DFT results

An In atom (bonded to 5 O; 3.48 Å from the defect) at interstitial H (charge +1; as a hydroxyl; nearest metals In at 2.7 Å, In at 2.7 Å, In at 2.8 Å, Ga at 3.1 Å and In at 3.5 Å) in non-crystalline In-Ga oxide of metal composition In:Ga = 3:1 was studied in r2SCAN meta-GGA (remark: such values missed their lab check, which had only other elements; a learned potential made the glass), where its nuclear quadrupole interaction constant C_Q(¹¹⁵In) equals -173 MHz and its quadrupole asymmetry parameter η equals 0.82.
An In atom (bonded to 5 O; to 4 O without the defect; 3.88 Å from the defect) at an O vacancy (charge +2; the missing O was bonded to 2 In and 1 Zn; nearest metals Zn at 1.5 Å, In at 2.1 Å, Zn at 2.7 Å, In at 2.9 Å and Zn at 3.1 Å) in non-crystalline In-Zn oxide of metal composition In:Zn = 2:1 was studied in r2SCAN meta-GGA (remark: such values missed their lab check, which had only other elements; a learned potential made the glass), where its nuclear quadrupole interaction constant C_Q(¹¹⁵In) equals -358 MHz and its quadrupole asymmetry parameter η equals 0.57.
An In atom (bonded to 5 O; 3.51 Å from the defect) at interstitial H (charge -1; as H on metal; nearest metals In at 1.8 Å, In at 1.9 Å, In at 3.0 Å, In at 3.5 Å and Zn at 3.6 Å) in amorphous In-Zn oxide (In:Zn = 5:1) was studied in HSE06 on r2SCAN geometries (remark: such values missed their lab check, which had only other elements; a learned potential made the glass; usually not the lowest form at this charge), where its nuclear quadrupole interaction constant C_Q(¹¹⁵In) equals 238 MHz.
Within r2SCAN meta-GGA, an In atom (bonded to 5 O at 2.04 to 2.18 Å) in amorphous In-Ga oxide (In:Ga = 2:1) (defect-free, quenched sample 7) (remark: such values missed their lab check, which had only other elements; a learned potential made the glass; the sign means little, as η is near 1) is found to have a nuclear quadrupole interaction constant C_Q(¹¹⁵In) of 171 MHz and a quadrupole asymmetry parameter η of 0.95.
Within LAK on r2SCAN geometries, an In atom (bonded to 6 O; 3.33 Å from the defect) at an O vacancy with one H 4.6 Å away (charge +1; as H on metal; the missing O was bonded to 1 In and 3 Zn; the metals nearest to the vacant site are Zn at 1.9 Å, Zn at 2.3 Å, In at 2.6 Å, Zn at 2.9 Å and Ga at 3.2 Å) in amorphous InGaZnO4 (cooled at 270 K/ps) (remark: such values missed their lab check, which had only other elements; a learned potential made the glass; includes a lasting rearrangement of the glass) is found to have a nuclear quadrupole interaction constant C_Q(¹¹⁵In) of 274 MHz.
Within r2SCAN meta-GGA, an In atom (bonded to 6 O at 2.12 to 2.23 Å) in amorphous In-Ga-Zn oxide (In:Ga:Zn = 3:2:1) (defect-free, quenched sample 4) (remark: such values missed their lab check, which had only other elements; a learned potential made the glass) is found to have a nuclear quadrupole interaction constant C_Q(¹¹⁵In) of 153 MHz and a quadrupole asymmetry parameter η of 0.30.
Within r2SCAN meta-GGA, an In atom (bonded to 6 O; 3.68 Å from the defect) at interstitial H (charge -1; as a hydroxyl; nearest metals In at 2.6 Å, In at 2.7 Å, In at 2.7 Å, In at 3.0 Å and In at 3.1 Å) in amorphous InGaZnO_x (In/Ga/Zn molar ratio 4/1/1) (remark: such values missed their lab check, which had only other elements; a learned potential made the glass; it may ionize in a larger cell; metals trap two of the electrons, and in HSE06 such forms are almost never as stable as charge +1) is found to have a nuclear quadrupole interaction constant C_Q(¹¹⁵In) of -75 MHz and a quadrupole asymmetry parameter η of 0.89.
Within HSE06 on r2SCAN geometries, an In atom (bonded to 5 O at 2.07 to 2.28 Å) in non-crystalline In-Ga oxide of metal composition In:Ga = 1:1 (quenched sample no. 7, free of defects) (remark: such values missed their lab check, which had only other elements; a learned potential made the glass) is found to have a nuclear quadrupole interaction constant C_Q(¹¹⁵In) of 165 MHz.
Within r2SCAN meta-GGA, an In atom (bonded to 5 O at 2.08 to 2.29 Å) in amorphous In-Zn oxide (In:Zn = 1:2) (defect-free, quenched sample 7) (remark: such values missed their lab check, which had only other elements; a learned potential made the glass) is found to have a nuclear quadrupole interaction constant C_Q(¹¹⁵In) of 345 MHz and a quadrupole asymmetry parameter η of 0.46.
An In atom (bonded to 5 O; 3.97 Å from the defect) at an O vacancy holding one H (charge -1; as H on metal; the missing O was bonded to 2 In, 1 Ga and 1 Zn; nearest metals In at 1.7 Å, Zn at 2.2 Å, Ga at 2.3 Å, In at 3.1 Å and Ga at 3.4 Å) in amorphous InGaZnO_x (In/Ga/Zn molar ratio 2/3/1) was studied in LAK on r2SCAN geometries (remark: such values missed their lab check, which had only other elements; a learned potential made the glass; it may ionize in a larger cell; metals trap two of the electrons, and in HSE06 such forms are almost never as stable as charge +1; the sign means little, as η is near 1), where its nuclear quadrupole interaction constant C_Q(¹¹⁵In) equals 216 MHz.
An In atom (bonded to 5 O; 3.09 Å from the defect) at interstitial H (charge -1; as H on metal; nearest metals In at 1.8 Å, In at 2.0 Å, In at 3.1 Å, In at 3.2 Å and In at 3.2 Å) in a-In2O3 was studied in r2SCAN meta-GGA (remark: such values missed their lab check, which had only other elements; a learned potential made the glass; usually not the lowest form at this charge), where its nuclear quadrupole interaction constant C_Q(¹¹⁵In) equals -204 MHz and its quadrupole asymmetry parameter η equals 0.40.
An In atom (bonded to 6 O; 3.55 Å from the defect) at interstitial H (charge -1; as H on metal; nearest metals Ga at 1.6 Å, In at 2.9 Å, In at 3.1 Å, Zn at 3.2 Å and In at 3.3 Å) in amorphous InGaZnO_x (In/Ga/Zn molar ratio 10/1/1) was studied in HSE06 on r2SCAN geometries (remark: such values missed their lab check, which had only other elements; a learned potential made the glass; the structure isn't a minimum in HSE06; usually not the lowest form at this charge), where its nuclear quadrupole interaction constant C_Q(¹¹⁵In) equals -191 MHz.
An In atom (bonded to 6 O; to 5 O without the defect; 3.57 Å from the defect) at an O vacancy (charge 0; the missing O was bonded to 1 In and 2 Ga; nearest metals Ga at 1.6 Å, In at 1.9 Å, Ga at 2.4 Å, Zn at 2.8 Å and In at 3.6 Å) in amorphous InGaZnO_x (In/Ga/Zn molar ratio 1/2/1) was studied in LAK on r2SCAN geometries (remark: such values missed their lab check, which had only other elements; a learned potential made the glass), where its nuclear quadrupole interaction constant C_Q(¹¹⁵In) equals 339 MHz.
Within r2SCAN meta-GGA, an In atom (bonded to 6 O at 2.13 to 2.27 Å) in non-crystalline In-Zn oxide of metal composition In:Zn = 1:3 (quenched sample no. 6, free of defects) (remark: such values missed their lab check, which had only other elements; a learned potential made the glass) is found to have a nuclear quadrupole interaction constant C_Q(¹¹⁵In) of -128 MHz and a quadrupole asymmetry parameter η of 0.32.
An In atom (bonded to 5 O; 3.55 Å from the defect) at interstitial H (charge -1; as H on metal; nearest metals In at 1.9 Å, In at 2.5 Å, In at 2.5 Å, Zn at 2.5 Å and Ga at 2.7 Å) in amorphous InGaZnO_x (In/Ga/Zn molar ratio 2/1/3) was studied in HSE06 on r2SCAN geometries (remark: such values missed their lab check, which had only other elements; a learned potential made the glass; usually not the lowest form at this charge), where its nuclear quadrupole interaction constant C_Q(¹¹⁵In) equals 293 MHz.
An In atom (bonded to 5 O at 2.07 to 2.29 Å) in amorphous In-Ga-Zn oxide (In:Ga:Zn = 3:1:1) (defect-free, quenched sample 8) was studied in r2SCAN meta-GGA (remark: such values missed their lab check, which had only other elements; a learned potential made the glass), where its nuclear quadrupole interaction constant C_Q(¹¹⁵In) equals -179 MHz and its quadrupole asymmetry parameter η equals 0.81.